Q: What does PET-OMat-S (machine-learned potential) give for a neutral Xe interstitial defect (Xeᵢ) in Rb₃TaS₂Se₂ in Fmm2 (32-atom supercell, referenced to the pure elements)?
A: The defect formation energy is 2.00 eV.

Q: What does GGA-PBEsol give for an Au substitutional on Pt (AuPt) (12-fold site) in Pt₅Sn₂ in P4/mmm (on 1 of 20 sublattice sites)?
A: The density of states within about 0.4 eV of the Fermi level is 0.274 states/eV per atom.

Task: estimate the HSE result for the (100) surface of RhPdGa in I4mm (film thickness 11.6 Å).
Answer: work function 4.24 eV

Task: estimate the r²SCAN result for the (112̄0) surface of NaAgCdSe₂ in P3m1 (film thickness 4.3 Å) (remark: doubtful: it includes the strain energy of another functional's geometry).
Answer: surface energy 0.37 J/m²

Q: What does HSE give for the (100) surface of LaIrSbO in P4/nmm (12.6 Å film) (remark: doubtful)?
A: The work function is 3.54 eV.

Q: What does HSE give for the (100) surface of MgLa₂Y in C2/m (film thickness 13.1 Å) (remark: doubtful: it includes the strain energy of another functional's geometry)?
A: The surface energy is 0.80 J/m².

Task: estimate the GGA-PBEsol result for Fe₄Pd₅ in I4/mmm.
Answer: energy of formation -0.01 eV per atom

Task: estimate the PET-OMat-S (machine-learned potential) result for a Sn substitutional on Al (SnAl) in Sm₃AlC in Pm3̄m (on 1 of 8 sublattice sites).
Answer: substitution energy -1.60 eV

Task: estimate the rVV10 result for PdPS (palladium phosphide sulfide) in Pbcn.
Answer: volume 19.0 Å³ per atom

Task: estimate the vdW-DF3-opt2 result for Zr substituting for Hf in HfNb2C2 in C2/m (1 in 7).
Answer: density of states within about 0.4 eV of the Fermi level 0.343 states/eV per atom

Task: estimate the GGA-PBEsol result for Rh₂ZnIn₅ in P4₂/m.
Answer: bulk modulus 95 GPa

Q: What does HSE give for FeIr₄Co₃ in C2/m?
A: The density of states within about 0.4 eV of the Fermi level is 0.555 states/eV per atom, the spin polarisation near the Fermi level is 7.98 % and the largest spin moment on one atom is 3.552 μB.